We ran DFT (PBEsol) on fluorite-type CoSi2 in Fm-3m (remark: not checked against measurements) and found that its Fermi surface area summed over both spins is 33.2 Å⁻², its mean Fermi velocity is 7.87 ×10⁵ m/s and its density of states at the Fermi level is 0.338 states/(eV atom). We ran r2SCAN with semicore states on an O atom (bonded to 1 Ga and 2 Zn at 1.85 to 1.94 Å) in amorphous Ga-Zn mixed oxide with a molar Ga-to-Zn ratio of 1:2 (sample 1, generated by quenching, no defect introduced) (remark: such values missed their lab check; a learned potential made the glass) and found that its quadrupole coupling C_Q of ¹⁷O is 4.95 MHz. When the nonpolar orthorhombic Pbcn polymorph of HfO2 at an Al cation fraction of 12.5% and a compensating O-vacancy site fraction of 3.12% (unstressed, disorder represented by a single Hf28Al4O62 quasirandom cell) is calculated with HSE06 on r2SCAN+rVV10 geometries (remark: not checked against measurements; a more distorted form of the stress-free polar phase is lower), the highest filled level relative to the polar Pca21 phase's (aligned at the anions) is -0.26 eV and the lowest empty level relative to the polar Pca21 phase's (aligned at the anions) is -0.18 eV. When the gas-phase dissociative electron attachment e⁻ + Se(OH)(OEt) → Se(OEt)⁻ + OH is calculated with r2SCAN-D4//ωB97X-D3(BJ) (remark: not checked against measurements), the thermochemical threshold energy at 0 K is 1.02 eV. We ran transition-state theory on r2SCAN+rVV10 on the reaction CH3(g) + H* → CH4(g) (abstraction by a radical) at a surface C atom at a step's edge on H-covered 4H-SiC(0001) with bilayer steps (2.62 nm² cell) (remark: this method missed its lab check on barriers) and found that its log10 of the rate of crossing the barrier in s⁻¹ (from the gas at 1 Torr, per free site, 1100 °C) is 2.6, its log10 of the rate of crossing the barrier in s⁻¹ (from the gas at 1 Torr, per free site, 1350 °C) is 2.9 and its log10 of the rate of crossing the barrier in s⁻¹ (from the gas at 1 Torr, per free site, 1600 °C) is 3.1. When the reaction O-H* + O-Mg(C5H5)* → (O)2Mg* + CpH (later ligand exchange; following O-H* + MgCp2 → O-Mg(C5H5)* + CpH; the grafted Mg is bonded to one O and one OH of the surface) on amorphous InGaZnO4 with 6.9 OH per nm² (1.16 nm² cell) is calculated with transition-state theory on r2SCAN+rVV10 (remark: this method missed its lab check on barriers; may be largely strain; one patch of a glass that a learned potential made; the products lie above the transition state), the log10 of the rate constant of crossing the barrier in s⁻¹ (100 °C) is 5.3, the log10 of the rate constant of crossing the barrier in s⁻¹ (200 °C) is 6.8, the log10 of the rate constant of crossing the barrier in s⁻¹ (300 °C) is 7.8 and the log10 of the rate constant of crossing the barrier in s⁻¹ (400 °C) is 8.5. When an O atom (bonded to 1 In and 2 Ga; 3.11 Å from the defect) at interstitial H (charge -1; as a hydroxyl; nearest metals Ga at 2.5 Å, In at 2.6 Å, Ga at 2.8 Å, In at 3.2 Å and In at 3.3 Å) in amorphous In-Ga oxide (In:Ga = 1:1) is calculated with LAK on r2SCAN geometries (remark: such values missed their lab check; a learned potential made the glass; metals trap two of the electrons, and in HSE06 such forms are almost never as stable as charge +1), the quadrupole coupling C_Q of ¹⁷O is -4.18 MHz. When PtSbSr in P-6m2 (crystal structure from r2SCAN) is calculated with r2SCAN + Boltzmann transport with a constant mean free path (remark: this method missed its lab check; without dispersion, so weakly bound layers or chains may lie too far apart; so anisotropic that a polycrystal's value can lie far from the mean), the apparent carrier density from the size of the mean Hall coefficient at 295 K is 1.64 ×10²² cm⁻³ and the Hall mobility at 295 K per nm of mean free path is 2.33 cm²/(V s).